formula; system; functional; remark; result
β-Si3N4 (0001) facet functionalized with NH2 at 6.0/nm² and NH at 6.0/nm²; "surface N atom (bonded to H and Si, and to Si of the adsorbate; donating an H bond to N; level with the adsorbate-free surface's top heavy atom) beside the adsorbed product of the step N-H* + SiH2I2 → N-SiH2I* + HI, coverage 0.67 per nm²"; r2SCAN on r2SCAN+rVV10 geometries; the product may have lower forms; "Bader charge of N (ground state) -2.04 e; Bader charge of N (with the core hole, counting its charge) -1.61 e"
α-cristobalite SiO2(101) with 4.9 single silanols per nm²; "N atom (in C6H18HfN3OZn; bonded to 2 C and Hf; one of 2 alike) of the adsorbed product of the step Zn-O-H* + Hf(NMe2)4 → Zn-O-Hf(NMe2)3* + HNMe2 (earlier: ZnMe2 binds at O-H and loses Me as CH4, then H2O replaces the grafted group's Me with OH, releasing CH4), coverage 0.61 per nm²"; r2SCAN on r2SCAN+rVV10 geometries; the product may have lower forms; "Bader charge of N (ground state) -1.31 e; Bader charge of N (with the core hole, counting its charge) -1.20 e; adsorbate's gain of Bader electrons with the core hole (which overstates the charge transfer) 0.07"
AlN; hydrogen interstitial complexed with substitutional gallium on the aluminum site, charge -1, atom: N with 3 Al at 1.85 to 1.92 Å and 1 Ga at 1.94 Å, 1.9 Å from the defect; r²SCAN; -; "Bader charge of N (ground state) -2.19 e; change in the Bader charge of N (from the perfect crystal) 0.22 e"
GaN; gallium vacancy complexed with substitutional silicon on the gallium site, charge -2, atom: N with 1 Si at 1.69 Å and 2 Ga at 1.89 to 1.90 Å, 1.7 Å from the defect; r²SCAN; -; "Bader charge of N (ground state) -1.89 e; change in the Bader charge of N (from the perfect crystal) -0.28 e"